Computed values

Q: What does DFT-PBEsol give for orthorhombic AlGa₃Rh₄Y₂ (Amm2, #38)?
A: The V/N is 17.3 Å3/atom.

Q: What does LDA (VWN) give for Sr2AuAs (Fm-3m)?
A: The theoretical energy gap is 0.42 eV.

Q: What does GW (G0W0@r²SCAN) give for tetragonal MgS (magnesium sulphide) (P4₂/mnm, #136)?
A: The theoretical energy gap is 5.40 eV.

Task: estimate the GW (G0W0@HSE06) result for rhombohedral MgO₆WZn₂ (R3, #146).
Answer: theoretical minimum direct energy gap 5.086 eV

Task: estimate the optB88-vdW result for monoclinic Cl₆NO₂P (C2/m, #12).
Answer: formation energy per atom -0.65 eV atom⁻¹

Task: estimate the r²SCAN+rVV10 result for tetragonal Cd₂OTe (I4̄2d, #122) (+3% biaxial (001) strain at constant perpendicular cell length).
Answer: DOS near EF (about ±0.2 eV) 0.149 states/eV per atom

Q: What does DFT-r2SCAN give for Ga6NPSb4 (Pmm2)?
A: The DOS near EF (about ±0.4 eV) is 0.086 states/eV per atom and the maximum phonon frequency at Γ (simulation cell) is 574.2 cm^-1.

Task: estimate the DFT-r2SCAN result for Li2ThSnSe4 (P2/m) (-1% biaxial strain in the (001) plane) (remark: without LO-TO splitting).
Answer: highest optical phonon frequency at Γ 241 cm^-1